Calculated properties

WC gives BaAl2SnO6 (P4/mmm) a DOS within ~0.2 eV of E_F of 0.224 states/eV per atom.

r2SCAN predicts that Ta4FeCu3 (Pmmm) (on the lattice of Hf4FeCu3) has a DOS within ~0.2 eV of E_F of 0.711 states/eV per atom, a spin polarization around the Fermi energy of 33.80 % and a maximum atom-resolved spin moment of 1.993 μB.

HISS gives PrRhSi (P4/nmm) (on the lattice of PrCoSi) a DOS within ~0.2 eV of E_F of 0.502 states/eV per atom, a spin polarization around the Fermi energy of 70.70 % and a maximum atom-resolved spin moment of 2.079 μB.

AM05+SOC gives Ti4FeRh (P4/mmm) a DOS within ~0.2 eV of E_F of 0.868 states/eV per atom.

LDA (VWN) predicts that NpFe2Si2 (I4/mmm) ((001) plane strained biaxially by +4.5%) has a DOS within ~0.2 eV of E_F of 2.369 states/eV per atom, a spin polarization around the Fermi energy of 73.11 % and a maximum atom-resolved spin moment of 3.127 μB.

PBEsol gives rutile WO2 (P42/mnm) (at 3 GPa) a DOS within ~0.2 eV of E_F of 0.284 states/eV per atom.

PBEsol gives TaCr2B4 (Immm) a DOS within ~0.2 eV of E_F of 0.681 states/eV per atom.

LDA (VWN) predicts that Mg4GaSn5 (P4/mmm) has a DOS within ~0.2 eV of E_F of 0.422 states/eV per atom.

PBEsol predicts that Y2Mn3CoGa4 (P-4m2) (remark: not the ground state) has a DOS within ~0.2 eV of E_F of 0.804 states/eV per atom, a spin polarization around the Fermi energy of -33.73 % and a maximum atom-resolved spin moment of 2.711 μB.

PBEsol predicts that Mg3Pt3Zn2 (Immm) ((001) plane strained biaxially by +1.5%, remaining dimensions unchanged) has a DOS within ~0.2 eV of E_F of 0.263 states/eV per atom, a strain energy of 5.463 meV per atom and an average in-plane stress (tensile positive) of 3.837 GPa.

PBEsol predicts that NiAgIn2 (P21/m) has a DOS within ~0.2 eV of E_F of 0.457 states/eV per atom, a G_H of 20.30 GPa, a polycrystalline Young's modulus (Hill) of 56.69 GPa, a ν_VRH of 0.396, a polycrystalline P-wave velocity of 3.583 km s⁻¹ and a shear sound speed (polycrystalline) of 1.485 km s⁻¹.

PBEsol predicts that AuZn2Sn (P4/mmm) (in the unit cell of AuZn2Ag) has a DOS within ~0.2 eV of E_F of 0.324 states/eV per atom, a C11 of 184.9 GPa, a C12 of 200.3 GPa, a C13 of 185.5 GPa, a C33 of 165.3 GPa and a C44 of 5.13 GPa.

r2SCAN gives NpN (neptunium nitride) (Fm-3m) a DOS within ~0.2 eV of E_F of 0.758 states/eV per atom, a mean Fermi velocity ⟨v_F⟩ of 2.674 10⁵ m/s, a spin polarization around the Fermi energy of 54.26 % and a maximum atom-resolved spin moment of 3.564 μB. When it is measured, the ordered moment is 1.4 μB (for Np).

PBEsol gives FeCoAl (P3m1) a DOS within ~0.2 eV of E_F of 0.636 states/eV per atom, a spin polarization around the Fermi energy of 4.17 %, a maximum atom-resolved spin moment of 2.470 μB, a magnetocrystalline anisotropy energy (positive for an easy axis) of 0.030 meV per atom, a K_u of 0.433 MJ/m³ and an orbital part of the moment on the most strongly magnetic element of 0.021 μB.

LDA gives Pt2PdNiSi4 (Pm) a DOS within ~0.2 eV of E_F of 0.278 states/eV per atom.

vdW-DF gives AgScInAl (Pmmm) (in the unit cell of MgScInAl) a DOS within ~0.2 eV of E_F of 0.599 states/eV per atom and a mean Fermi velocity ⟨v_F⟩ of 5.701 10⁵ m/s.

PBEsol predicts that ReCo2Ge (Fm-3m) (on the lattice of MnCo2Ge) has a DOS within ~0.2 eV of E_F of 1.663 states/eV per atom, a mean Fermi velocity ⟨v_F⟩ of 1.922 10⁵ m/s, a spin polarization around the Fermi energy of -30.95 % and a maximum atom-resolved spin moment of 0.447 μB.

TM gives AgCu (P2_1/m) a DOS within ~0.2 eV of E_F of 0.318 states/eV per atom.

HSE06 gives Gd3Co2Zn (P4/mmm) a DOS within ~0.2 eV of E_F of 0.563 states/eV per atom, a spin polarization around the Fermi energy of 7.43 % and a maximum atom-resolved spin moment of 6.892 μB.

MS0 predicts that TaCo2 (Fd-3m) has a DOS within ~0.2 eV of E_F of 0.789 states/eV per atom, a spin polarization around the Fermi energy of 43.76 % and a maximum atom-resolved spin moment of 1.274 μB.

LDA gives CuP2WSe6 (C2) (remark: doubtful: a missing or small moment may come from starting with too little spin, or none) a DOS within ~0.2 eV of E_F of 0.587 states/eV per atom.

TASK predicts that LaPd2SbAs (P4/nmm) has a DOS within ~0.2 eV of E_F of 0.297 states/eV per atom.

TM gives SrRu2Sn2 (I4/mmm) a DOS within ~0.2 eV of E_F of 0.524 states/eV per atom.

r2SCAN gives Ta2W3N5 (Amm2) (at 5 GPa) a DOS within ~0.2 eV of E_F of 0.368 states/eV per atom.

HSE06 predicts that TaNiGa (Cmcm) ((010) plane strained biaxially by -3%, remaining dimensions unchanged) has a DOS within ~0.2 eV of E_F of 0.243 states/eV per atom.

HSE06 gives CuSnSb2 (I-42d) a DOS within ~0.2 eV of E_F of 0.453 states/eV per atom.

LDA (VWN) gives Cr3Ge (Fm-3m) a DOS within ~0.2 eV of E_F of 1.077 states/eV per atom, a mean Fermi velocity ⟨v_F⟩ of 2.599 10⁵ m/s, a spin polarization around the Fermi energy of -1.62 % and a maximum atom-resolved spin moment of 0.357 μB.

PBEsol predicts that HfTi2Ta2N5 (R-3m) (remark: doubtful) has a DOS within ~0.2 eV of E_F of 0.364 states/eV per atom.

r2SCAN predicts that NbWMo2Rh2 (Imm2) has a DOS within ~0.2 eV of E_F of 0.830 states/eV per atom.

MS-PBEl predicts that RhPd3 (Pmmn) (remark: doubtful: the run may have ended in a false, metastable or unconverged electronic or spin state) has a DOS within ~0.2 eV of E_F of 2.134 states/eV per atom and a maximum atom-resolved spin moment of 0.001 μB.

OFR2 predicts that Ba2PtNiO6 (Fm-3m) has a DOS within ~0.2 eV of E_F of 0.534 states/eV per atom, a spin polarization around the Fermi energy of -76.70 % and a maximum atom-resolved spin moment of 1.660 μB.

HSE06 gives Fe6GaGe2 (P-62m) a DOS within ~0.2 eV of E_F of 0.224 states/eV per atom, a spin polarization around the Fermi energy of 14.24 % and a maximum atom-resolved spin moment of 3.078 μB.